Simulation summary

r2SCAN+rVV10 run on rhombohedral LaAlO3 (#167), palladium replacing aluminum, substitution level 1/8 finished: ΔE_sub = 8.9 eV
SevenNet-l3i5 (machine-learned potential) run on Ag2InBS4 (#82) finished: G_VRH = 16.24 GPa, modulus of elasticity (Hill average) = 44.97 GPa, single-crystal elastic constant C11 = 85.12 GPa, single-crystal elastic constant C12 = 58.51 GPa, single-crystal elastic constant C13 = 56.04 GPa, single-crystal elastic constant C33 = 74.68 GPa
DFT-r2SCAN run on CaAu3Zn3 (#176), (11-20) face, 8.3 Å thick finished: work function φ = 4.1 eV
optB88-vdW run on ordered Hf0.5Zr0.5Ga (#119) finished: electronic density of states near the Fermi level (within about 0.2 eV) = 0.528 states/eV per atom
HISS run on Ag5Al4 (I4/mmm) finished: electronic density of states near the Fermi level (within about 0.2 eV) = 0.266 states/eV per atom
PBEsol+DMFT run on WCo2Pt (#63) finished: long-time d-shell moment in the paramagnet (maximum over sites) = 0.234 μB, largest instantaneous d-shell magnetic moment = 1.473 μB, quasi-particle mass in units of the bare band mass = 1.367
DFT-r2SCAN run on YZr3 (#194), (0001) face, 10.4 Å thick finished: work function φ = 3.8 eV
HSE06+D3(BJ) run on TiS3 (#11), tungsten replacing titanium, substitution level 1/8 finished: calculated energy separation between the highest filled and lowest empty states = 0.646 eV
DFT-PBEsol run on CrRh2 (#141) finished: compression modulus = 253 GPa
SevenNet-0 (machine-learned potential) run on HfVSn2O8 (#71) finished: average volume per atom = 12 Å³ per atom
DFT-r2SCAN run on Hf3Rh2PdAl3 (#189), (10-10) face, 12.3 Å thick finished: electronic density of states near the Fermi level (within about 0.2 eV) = 0.651 states/eV per atom
r2SCAN+D3(BJ) run on ordered In0.25Ga0.125Al0.625N (#8), neutral vacancy on the nitrogen sublattice (site 6 of 8), 32-atom supercell finished: total spin moment per cell = 0.989 μB, highest spin moment of any atom = 0.068 μB